First-principles data

Formula  Space group  System  Method  Remark  Result
Cd2Zn2SeS3  C2  -  strained cells' stresses (r2SCAN+rVV10)  -  longitudinal modulus used as AMSET input 100 GPa
YAl  Cmcm  -  r2SCAN meta-GGA  -  magnetization M 0.14 μB/atom
CrB-type LaGa  Cmcm  (0 1 0) face  DFT (PBEsol)  -  work function Φ 2.57 eV
BiAl₂S₄  P4/nnc  -  a fit to the RPA's screening (on r2SCAN's bands)  -  screening parameter μ 1.18 Å⁻¹
MnV2O5  Cmcm  -  Meep, on r2SCAN with the gap of HSE06  -  wire-grid polarisation extinction ratio for 248 nm light 14.6 dB; wire-grid polarizer transmittance at 248 nm 60 %
Gd₃YO₆  R-3  -  Boltzmann equation in r2SCAN  without scattering by spins  ratio of maximum to minimum directional lattice thermal conductivity at room temperature from the Boltzmann transport equation with the r2SCAN functional 1.10; lattice thermal conductivity along the least conductive direction at room temperature (BTE, r2SCAN) 9.52 W/(m·K); average κ_L at room temperature (BTE, r2SCAN) 10.13 W/(m·K)
KIn₂Se₂  R-3m  -  r2SCAN+rVV10  -  formation energy -0.74 eV/atom
orthorhombic nickel orthoarsenate  -  (1 2 0) face  r2SCAN+U  -  surface energy 1.24 J m⁻²